{"compound": "a-InGaZnO4 (low density, 5.24 g/cc)", "system": "In atom (neighbours O at 2.06, 2.07, 2.09 and 2.36 Å; H at 1.78 Å; nearest metal Zn at 2.97 Å; 1.78 Å from the defect) at an O vacancy holding two H (charge 0; as two H on metals; the missing O was bonded to 2 In and 2 Zn; nearest metals In at 1.9 Å, In at 2.2 Å, Zn at 2.3 Å, Zn at 2.3 Å and Ga at 3.4 Å)", "method": "r²SCAN ΔSCF", "remark": "not checked against measurements; a learned potential made the glass", "ΔBE(In 3d) relative to the In mean in the defect-free film [eV]": -0.01}